## 3C-SiC (F-43m) with Ga on 1.56% of the C sites (7.6×10²⁰ cm⁻³), periodic array of neutral dopants, at the undoped r2SCAN lattice, site symmetry -43m
r2SCAN results
remark: not checked against measurements
mean nearest-neighbor distance of Ga: 2.161 Å
displacement of Ga from the lattice site: 0.00 Å
magnetic moment per dopant: 1 μB
mean nearest-neighbor distance of the replaced atom in the undoped host: 1.887 Å